Computed values

At the HISS level, Cl-decorated O vacancy near the interface of amorphous HfO2 on amorphous In2O3 (distance from interface 1 into the amorphous In2O3: 0.6 Å) (remark: one site in one model; shallow levels aren't counted) shows an only stable charge state within the gap of amorphous In2O3 of 1 e.